Computed values

When a (110) slab of Hf₅RuRh₄ (P4/mmm) (9.3 Å thick film) is calculated with GAM, the electron work function is 4.0 eV.
When a (001) slab of CaNi₄Si₆ (I4̄2m) (12.6 Å thick film) is calculated with r2SCAN+rVV10, the electron work function is 4.4 eV.
We ran DFT (PBEsol) on a (101̄0) slab of Sc₂Rh₃Ga (P3̄m1) (3.8 Å thick film) and found that its electron work function is 4.0 eV.
When a (110) slab of Fe₃Co₃Pt₂Ni₂ (P4mm) (5.9 Å thick film) is calculated with DFT (PBEsol), the electron work function is 5.2 eV.
We ran DFT-LDA on the (10-10) surface of CaMgPt2Al2 (P-3m1) (3.8 Å film) and found that its electron work function is 4.5 eV.
We ran DFT (PBEsol) on a (110) slab of VRuRhZn (F4̄3m) (6.3 Å thick film) and found that its electron work function is 4.8 eV.
When a (101) slab of ScV₂Ga₄ (I4/mmm) (8.0 Å thick film) is calculated with DFT-LDA, the electron work function is 4.9 eV.
When the (110) surface of Sc4FeAl3 (P4/mmm) (11.3 Å film) is calculated with DFT (PBEsol), the electron work function is 3.9 eV.